Calculated properties

glassy InGaZnO4, Zn atom (bonded to 4 O; to 5 O without the defect; 2.50 Å from the defect) at an O vacancy with one H 4.2 Å away (charge -1; as H on metal; the missing O was bonded to 2 In, 1 Ga and 1 Zn; the metals nearest to the vacant site are In at 1.6 Å, In at 2.0 Å, Zn at 2.2 Å, Ga at 3.3 Å and Ga at 3.4 Å)
functional: HSE06 on r2SCAN geometries
remark: such values missed their lab check; a learned potential made the glass; metals trap two of the electrons, and in HSE06 such forms are almost never as stable as charge +1
zinc-67 quadrupolar coupling C_Q: 36.1 MHz

indium zinc oxide (amorphous, 5 In per 1 Zn), Zn atom (bonded to 4 O; 3.82 Å from the defect) at an O vacancy holding one H (charge -1; as H on metal; the missing O was bonded to 3 In; nearest metals In at 1.8 Å, In at 2.1 Å, In at 2.4 Å, In at 3.4 Å and In at 3.6 Å)
functional: r2SCAN
remark: such values missed their lab check; a learned potential made the glass; it may ionize in a larger cell; metals trap two of the electrons, and in HSE06 such forms are almost never as stable as charge +1
zinc-67 quadrupolar coupling C_Q: -19.5 MHz
quadrupolar asymmetry: 0.84